Calculations on a neutral vacancy on the Te sublattice (site 3 of 5) in triclinic Ge4SeSn2Te5 [#1] (relative to the pure elements, supercell of 24 atoms) with LDA yield a defect formation energy of 2.00 eV.
Calculations on a sheet of alpha-Cl3Ti [#148] (2-layer slab) with r2SCAN+rVV10 yield a largest spin moment on one atom of 0.906 μB.
With r2SCAN, we obtain for a Cs substitutional on K in rhombohedral BrF6K [#166] (substitution level 1/8) a substitution energy of -0.04 eV.
Calculations on a B substitutional on N in pyrite-type N2Si (substitution level 1/16) with GW (G0W0@HSE06) yield a calculated widest gap near the Fermi level of 3.238 eV and a calculated gap between filled and empty levels of 1.476 eV.
With HSE03, we obtain for the (100) face of tetragonal ClGdO [#129] (3.9-Å-thick slab) a largest spin moment on one atom of 6.904 μB.
With MS0, we obtain for Au substituting for Be in BeO [P42/mnm] (1 in 32) a net spin moment of the cell of 0.999 μB and a largest spin moment on one atom of 0.470 μB.
With r2SCAN, we obtain for the (11-20) face of rhombohedral Ge3SeSn2Te4 [#160] (8.7-Å-thick slab) an ionization potential of 4.97 eV.
With MS-B86bl, we obtain for DyAgSb2 [P4/nmm] a calculated band gap of 0.00 eV.
With r2SCAN, we obtain for orthorhombic BaCaNSbSr [#47] a volume of 28.3 Å³ per atom.
Calculations on perovskite IrO3Sr [#62] with HSE06 (remark: doubtful: it includes the strain energy of another functional's geometry) yield an energy of formation of -1.56 eV per atom.
Calculations on monoclinic Ge2LaPt [#11] with SCAN+rVV10 yield a density of states within about 0.4 eV of the Fermi level of 0.370 states/eV per atom.
With HSE06, we obtain for the (100) surface of MgPt2In [I4/mmm] (8.3 Å film) (remark: doubtful) a density of states within about 0.2 eV of the Fermi level of 0.317 states/eV per atom.
Calculations on the (100) surface of Sr3GeO [Pnma] (10.6 Å film) with r2SCAN yield a calculated band gap of 0.20 eV.
Calculations on a Te substitutional on S (site 1 of 4) in monoclinic CoGeLi2S4 [#7] (substitution level 1/16) with SevenNet-l3i5 (machine-learned potential) yield a substitution energy of 0.89 eV.
Calculations on monoclinic Br3IO3W2 [#8] with rev-vdW-DF2 yield a volume of 23.7 Å³ per atom.
Calculations on a Na substitutional on Si in α-C2SiTi3 (substitution level 1/8) with PET-OMat-S (machine-learned potential) yield a substitution energy of 2.64 eV.
Calculations on the (010) surface of InGa3PAs3 [P1] (6.0 Å film) with HSEsol yield an electron affinity of 4.63 eV.
Calculations on a neutral vacancy on the N sublattice (site 2 of 2) in trigonal In3NP2 [#156] (36-atom supercell) with PBEsol yield a net spin moment of the cell of 0.902 μB and a largest spin moment on one atom of 0.044 μB.
Calculations on monoclinic S2Sb4SeTe3 [#8] with PBEsol+D3(BJ) yield a calculated band gap of 0.46 eV.
Calculations on trigonal BiCoCuSn [#156] with PBEsol yield a density of states within about 0.2 eV of the Fermi level of 0.625 states/eV per atom, a mean Fermi velocity of 4.929 10⁵ m/s, a shear modulus (Hill average) of 45.60 GPa, a Young's modulus (Hill average) of 119.2 GPa, an elastic constant C11 of 154.9 GPa and an elastic constant C12 of 79.67 GPa.
Calculations on the (0001) surface of SnNi2Se3 [P-3m1] (15.2 Å film) with r2SCAN yield a surface energy of 0.23 J/m².
With vdW-DF, we obtain for the (110) face of tetragonal Al5Co4Zn [#123] (4.0-Å-thick slab) (remark: doubtful: it includes the strain energy of another functional's geometry) a surface energy of 1.72 J/m².
With r2SCAN+D3(BJ), we obtain for the (10-10) face of rhombohedral Ag2CaGa [#166] (7.8-Å-thick slab) a density of states within about 0.2 eV of the Fermi level of 0.539 states/eV per atom.
With LDA, we obtain for AgCrO3F [C2/m] a hole mass (harmonic mean over directions) of 3.684 m_e.
With PBEsol, we obtain for neutral interstitial P in trigonal CaCu2MgP2 [#164] (24-atom supercell) a density of states within about 0.4 eV of the Fermi level of 0.255 states/eV per atom.
With r2SCAN+SOC, we obtain for a neutral vacancy on the Ge sublattice (site 5 of 5) in monoclinic CGe5Si6 [#6] (24-atom supercell) a density of states within about 0.4 eV of the Fermi level of 0.169 states/eV per atom.
With HSEsol, we obtain for a neutral Ti vacancy (site 3 of 3) in Ti5MoZn4 [P4/mmm] (40-atom cell) a density of states within about 0.4 eV of the Fermi level of 0.579 states/eV per atom.
With PBEsol, we obtain for the (110) face of cubic CuHfInPt [#216] (4.6-Å-thick slab) a work function of 4.42 eV.
With r2SCAN, we obtain for a neutral vacancy on the Y sublattice in rhombohedral AlO6Y3 [#148] (40-atom supercell) a mean outward shift of the defect site's first shell of neighbours of 0.195 Å and a largest shift of a host atom of 0.345 Å.
With PBEsol, we obtain for a neutral interstitial H atom in cubic HfMgNi4 [#216] (relative to the pure elements, supercell of 24 atoms) a defect formation energy of 0.23 eV.
With r2SCAN, we obtain for a (110) film of Au2CuTa (ca. 8 Å thick, outermost gold exchanged for silver) a work function of 4.24 eV.
Calculations on monoclinic HgMg2Te4Zn [#6] with PET-OMAD-S+D3(BJ) (machine-learned potential) yield an energy of formation of -0.45 eV per atom.